Calculated properties

According to HSE06 hybrid DFT, hexagonal Hf$_3$Ir$_3$GaGe$_2$ [P-62m] has a calculated energy band gap of 0.00 eV. According to r2SCAN+D3(BJ), Nb2CSTe [P3m1] has a ΔE$_f$ of -0.88 eV/atom.